Simulation summary

crystal & symmetry & case & theory & remark & result \\
\hline
theta-Al$_2$O$_3$ & No. 12 & Al-site vacancy, at the Al site with 4 O neighbors (average distance 1.77 Å), spin moment 3 μB in the +2 charge state and 2 μB in the +1 charge state & HISS & the same atoms are lower as another defect; the spin is unsure; such values missed their lab check & effective phonon energy (charge +2, along the +2/+1 configuration coordinate) 52 meV; relaxation energy (charge +1, from the geometry of charge +2) 1.85 eV; Huang Rhys factor (charge +1, from the geometry of charge +2) 30; effective phonon energy (charge +1, along the +2/+1 configuration coordinate) 56 meV; emission width at 0 K (electron capture at charge +2) 0.86 eV \\
NH$_2$ adsorbed on hydroxylated MgO(111), with 13.1 bridging OH per nm² & - & 1.09 intact molecules per nm² & ωB97M-V//r2SCAN+rVV10 & not checked against measurements & adsorption energy (negative if bound) -0.28 eV \\
4H-SiC & P63mc & C on Si's site next to C on Si's site, 4H polytype, charge +1, spin 1/2, on the quasi-cubic site of Si and the quasi-cubic site of Si, about C1 symmetry, nucleus: Si with 4 C at 1.86 to 1.91 Å, 1.91 Å from the atom with the most spin & DFT-HSE06 & the isotropic part lacks core polarization & isotropic ²⁹Si hyperfine coupling a 31.9 MHz; axial ²⁹Si hyperfine coupling b (A∥ = a + 2b) 1.59 MHz \\
wet-etch step in which HF in water breaks the In-O bond of the In$_2$O$_3$ cluster model In(OH)F(H$_2$O)-OIn(OH)$_2$(H$_2$O) & - & 3 additional explicit waters, etchant concentration 1 mol/L, via initial coordination of the entering group to the metal & PBE0-D3(BJ)/SMD//B3LYP-D4 & this method missed its lab check; the change with temperature is unreliable; the metal has fewer neighbors than in many solids, so may react far more easily than its film; the metal may hold too few waters; ωB97M-V's barriers on metals are below measured ones; forms with a further bridge, which can be much lower, were left out & log10 of the Eyring rate per bond in s⁻¹ (80 °C, 1 mol/L of etchant) 6.6 \\
vacuum-separated ZrO$_2$ (001) slab containing 6 cation planes and constructed from the non-centrosymmetric orthorhombic structure (space group Pca2_1) & - & Ps ∥ c, 1×2, 2 OH⁻ added on the face the polarization points toward and 2 H⁺ on the opposite face, 1 Nb for Zr with 1 N for O per 53 Å² cell, dopants in the first cation layer at the face the polarization points toward & r2SCAN on r2SCAN+rVV10 geometries & not checked against measurements; includes a lasting rearrangement of the host & solution energy (taking up monoclinic NbON and giving off monoclinic ZrO2) -0.663 eV per Nb \\
clean aluminum (111) surface & - & reaction NH2* → NH* + H* (ligand's decomposition on a metal; following NH3 → NH2* + H), 1.10 nm² surface cell & r2SCAN+rVV10 & - & zero-point correction to the activation barrier -0.23 eV; zero-point correction to the reaction energy -0.16 eV \\
pristine p(2×2)-reconstructed Si$_{0.5}$Ge$_{0.5}$(100) slab with tilted dimers after O adsorption at 13.1 per nm² & - & reaction H2O(g) → O(surface) + H2(g), 1.23 nm² surface cell & RPBE//r2SCAN+rVV10 & r2SCAN+rVV10 missed its lab check on metals; a rebuilt layer, which a real surface needn't reach; one random arrangement of the alloy & mean reaction energy (from zero up to this coverage) -1.21 eV \\
SiO$_2$ on Si(110) & - & Si dangling bond (backed by three Si, a centre of the Pb family) with N in place of the Si near the interface, depth in Si = 0.8 Å, relative to interface 2 & DFT-r2SCAN & one site in one model; shallow levels aren't counted & stable charge across the gap of Si 0.00 e \\
bond scission SiH$_4$* → SiH$_3$* + H* on Ru/Si-terminated CsCl-structure RuSi(110) bearing 16.5 Ru per nm² & - & surface cell area 0.97 nm² & harmonic transition-state theory on r2SCAN+rVV10//rev-vdW-DF2 & the same calculation in rev-vdW-DF2 missed its lab check on clean surfaces' barriers; the program warned about an electronic state; may include the slab's own magnetism; no saddle, as the path falls straight to the products; may be too fast, as any rise to the separated fragments isn't counted; a reactant or product has no intact minimum; further bonds break past the saddle & log10 of the backward rate constant in s⁻¹ (300 °C, per site at unit coverages) 10.7 \\
Sn & No. 141 & A5-type structure, uniaxial tensile stress along [001], all other stress components zero & DFT-r2SCAN & - & true tensile stress (at 1% tensile strain) 0.70 GPa; true tensile stress (at 2.5% tensile strain) 1.56 GPa \\
AlN(10$\bar{1}$0) surface with each top-layer Al capped by one NH$_2$ and each top-layer N by one H & - & band of the symmetric N-H stretch of hydrogen-bonded NH2 bonded to Al and Hf (one mode per cell) at the reacting site after the step N-H* + N-Hf(NH2)3* → (N)2Hf(NH2)2* + NH3 (earlier: HfCl4 binds at N-H and loses Cl as HCl, then NH3 replaces the grafted group's Cl with NH2, releasing HCl (three times)), cell area 0.9 nm² & DFT-PBEsol & the product may have lower forms & mean length of the stretching bonds 1.038 Å \\
a-HfO$_2$ surface at a coverage of 6.7 OH/nm² & - & band of the bend of OH bonded to two Hf (the 2nd highest in wavenumber of 4 such; one mode per cell) at the reacting site before the step O-H* + HfCl4 → O-HfCl3* + HCl, cell area 1.2 nm² & r2SCAN+rVV10 & such values missed their lab check in r2SCAN+rVV10; one small patch, and a learned potential made the glass & harmonic wavenumber 760 cm-1; harmonic wavenumber with D in place of H 616 cm-1 \\
Nb cluster with 6 atoms on Ti(0001) & - & no reaction with the surface & DFT-PBEsol & the same calculation in r2SCAN+rVV10 missed its lab check; the program warned about an electronic state; the slab's magnetism may be an artefact & energy of the heaped or upright form less the flat-lying form -0.13 eV \\
carbon in place of oxygen plus added hydrogen close to where amorphous Al$_2$O$_3$ meets the (001) surface of bixbyite-phase In$_2$O$_3$ & - & 2.5 Å from interface 1, on the bixbyite In$_2$O$_3$ side & DFT-HSE06 & one site in one model; the passivant doesn't stay bonded at the defect; its depth differs with its charge & net spin moment (charge state +7) 0.00 μB \\
gaseous W(CO)5(NMe3)⁺ & - & doublet, cation of: pentacarbonyl(trimethylamine)tungsten & ωB97X-D3(BJ) & - & zero-point energy 4.512 eV \\
the aqueous cleavage of the Al-N bond of Al(OH)2(H2O)-NHAl(OH)2(H2O) (a cluster model of AlN) by water & - & 3 further explicit waters, in pure water, hydrolysis & LC-ωPBE-D3(BJ)/SMD//B3LYP-D4 & this method missed its lab check; the metal has fewer neighbors than in many solids, so may react far more easily than its film; the metal may hold too few waters; ωB97M-V's barriers on metals are below measured ones; forms with a further bridge, which can be much lower, were left out & Gibbs energy barrier at 25 °C (largest rise from the reactants or any minimum reached first) 59.1 kJ/mol; log10 of the Eyring rate per bond in s⁻¹ (25 °C, in pure water) 2.4 \\
non-crystalline In-Zn oxide of metal composition In:Zn = 2:1 & - & In atom (bonded to 6 O at 2.10 to 2.30 Å) (the lower in coupling of 2 such), defect-free, melt-quenched sample 3 & r2SCAN with semicore states & such values missed their lab check, which had only other elements; a learned potential made the glass & quadrupole coupling C_Q of ¹¹⁵In 162 MHz \\
regular near-interface Ge-Ge bond in a nitrided-GeO$_2$/Ge(001) stack & - & depth in Ge = 1.1 Å, relative to interface 2 & DFT-r2SCAN & one site in one model; one charge is only metastable; the same calculation in HSE06 missed its lab check & transition level above valence band of Ge (+2/0) -0.72 eV \\
AlNi$_3$ & No. 221 & interstitial Br, minimum-energy Br site, 6 Ni in the coordination shell, Ni dislodged from host lattice sites, Br$_2$ as source gas & PBEsol on rescaled r2SCAN geometries & not checked against measurements; run without spin, though r2SCAN would give the crystal moments; the small cell strains the interstitial, raising its energy & solution energy (without zero-point energy) 5.06 eV; solution energy (with zero-point energy from r2SCAN) 5.10 eV \\
rearranged form of fluorinated wurtzite ZnO(10-10), with F & - & recoil ejection of O from the surface, kick along the outward normal to the O atom, which has 4 O-Zn bonds to the surface and lies 1.75 Å below the highest atom, 1.34 nm² cell at 0 K & r2SCAN+rVV10 on r2SCAN geometries & not checked against measurements & frozen-atom removal energy (to take neutral O far away with every atom frozen) 7.11 eV \\
the reaction HCOOH* → COOH* + H* on Ru(0001) precovered with 1.9 chd per nm² & - & 1.59 nm² cell, chd: 1,3-cyclohexadiene & harmonic transition-state theory on optB88-vdW//rev-vdW-DF2 & the same calculation in rev-vdW-DF2 missed its lab check on clean surfaces' barriers; any barrier to entering the layer is left out & log10 of the reaction probability per collision from the gas (300 °C, if the layer doesn't block it) 0.0 \\
Ta$_2$N & No. 162 & Bi diffusing by the vacancy mechanism, on the Ta sublattice, in a pair with one Ta vacancy & optB86b-vdW on r2SCAN geometries & the same calculation in r2SCAN missed its lab check & activation energy of diffusion at a fixed vacancy concentration 2.72 eV \\
non-crystalline In-Ga oxide of metal composition In:Ga = 1:5 & - & O atom (bonded to 1 In and 2 Ga at 1.84 to 2.14 Å) (the higher in coupling of 2 such), defect-free, melt-quenched sample 3 & LAK on r2SCAN geometries & such values missed their lab check; a learned potential made the glass & quadrupole coupling C_Q of ¹⁷O 5.49 MHz \\
N adsorbed on clean Ge(100)-p(2×2) with tilted dimers, 9.4 atoms/nm² & - & 1.28 nm² surface cell & HSE06//r2SCAN+rVV10 & a rebuilt layer, which a real surface needn't reach; r2SCAN+rVV10 missed its lab check on level shifts & shift of the vacuum level from the unmodified surface (against the potential deep in the slab) -0.11 eV \\
non-crystalline In-Ga oxide of metal composition In:Ga = 1:1 & - & O atom (bonded to 3 In; 2.45 Å from the defect) at an O vacancy holding two H (charge +2; as one H on metal and a hydroxyl; the missing O was bonded to 2 In and 2 Ga; nearest metals Ga at 2.0 Å, In at 2.3 Å, Ga at 2.3 Å, In at 3.0 Å and In at 3.3 Å) & DFT-r2SCAN & such values missed their lab check; a learned potential made the glass & quadrupole coupling C_Q of ¹⁷O 4.21 MHz; field-gradient asymmetry η 0.34 \\
a bilayer of GaSe-type GaInS2 (S-Ga-In-S from the bottom) on HfSe2 in AbC BccB stacking & - & sites lettered from the bottom, anions in capitals, strained to a common lattice & optB86b-vdW & not checked against measurements & electrostatic potential step (vacuum above minus below) -372.8 mV; interlayer shear mode of rigid layers 11.2 cm-1; interlayer breathing mode of rigid layers 27.5 cm-1 \\
Hf-for-Si substitution near the HfO$_2$/Si(001) interface & - & 1.3 Å into the Si from interface 2, the lower (001) face of Si against HfO2, at a site bonded to 4 Si & DFT-HSE06 & one site in one model; one charge is only metastable; includes a wider rearrangement of the stack; includes rebonding & vertical level above valence band of Si (charge -1 to 0) 0.28 eV; relaxation energy after the vertical transition (charge -1 to 0) 0.88 eV; mass-weighted displacement ΔQ between the charge states (0/-1) 12.1 amu^½ Å \\
wurtzite GaN & No. 186 & Fe-for-Ga substitution complexed with a native N interstitial, charge +1, spin 5/2, about C1 symmetry, nucleus: Ga with 4 N at 1.94 to 1.95 Å, 3.16 Å from the atom with the most spin & DD-PBE0 on HSE06 geometries & a state with opposed spins is lower; not HSE06's ground state; the isotropic part lacks core polarization & isotropic ⁶⁹Ga hyperfine coupling a 6.59 MHz; axial ⁶⁹Ga hyperfine coupling b (A∥ = a + 2b) 0.96 MHz \\
SiGe (F-43m) at a substitutional O doping level of 7.3×10²⁰ cm⁻³ (Si-site dopant fraction x = 3.12%) & - & alloy with chemical order, periodic uncharged dopants, r2SCAN-optimized lattice of the undoped material, site-symmetry group 3m & DFT-r2SCAN & not checked against measurements; another form is close in energy, and other methods may prefer it & mean nearest-neighbor distance of O 2.287 Å; shortest nearest-neighbor distance of O 2.048 Å; longest nearest-neighbor distance of O 3.004 Å; displacement of O from the lattice site 0.70 Å; mean nearest-neighbor distance of the replaced atom in the undoped host 2.402 Å; mean linear lattice strain if the cell were freed -0.326 % \\
amorphous In-Ga-Zn oxide (In:Ga:Zn = 2:1:3) & - & O atom (neighbours Ga at 1.93 Å (which has 4 O), In at 2.08 Å (5 O), In at 2.23 Å (6 O); 1.95 Å from the defect) at an O vacancy (charge +2; the missing O was bonded to 3 In and 1 Zn; nearest metals In at 2.1 Å, In at 2.4 Å, In at 2.7 Å, Zn at 2.8 Å and Zn at 3.4 Å), 1 eV broadening, energy scale calibrated to ZnO's measured peak & LAK with a full core hole on r2SCAN geometries & not checked against measurements; a learned potential made the glass; includes a lasting rearrangement of the glass & peak cross-section of the O K-edge absorption (1st of 4 peaks) 1.09 Mb; peak cross-section of the O K-edge absorption (2nd of 4 peaks) 0.76 Mb; peak cross-section of the O K-edge absorption (3rd of 4 peaks) 0.46 Mb; peak cross-section of the O K-edge absorption (4th of 4 peaks) 0.54 Mb \\
Ta & No. 229 & S_i at the pure screw dislocation, b = (1/2)⟨111⟩,, b = 1/2⟨111⟩, ξ ∥ ⟨111⟩, defect repeated periodically every 8.5 Å along the line & RPBE on PBEsol geometries & the same calculation in r2SCAN missed its lab check & binding energy to the dislocation (positive if they attract) 0.78 eV \\
V_O + 2H defect close to the Al$_2$O$_3$/Ge(001) interface & - & depth 0.4 Å into a-Al$_2$O$_3$ above interface 1, the upper Ge(001) face & DFT-HSE06 & one site in one model; its rebonding leaves an atom further out short of a bond & net spin moment (charge state +2) 0.00 μB \\